First-principles data

trigonal Mn3Ta in P3m1, trigonal
functional: r2SCAN
largest spin moment within a sphere: 3.74 μB

tetragonal NbCoRa2O6 in I4/mmm, tetragonal
functional: r2SCAN+U
largest spin moment within a sphere: 2.93 μB

orthorhombic Co2MgLa in Amm2, orthorhombic
functional: r2SCAN
largest spin moment within a sphere: 1.58 μB

monoclinic PuPbNa2S4 in P2/m, monoclinic
functional: r2SCAN
largest spin moment within a sphere: 4.10 μB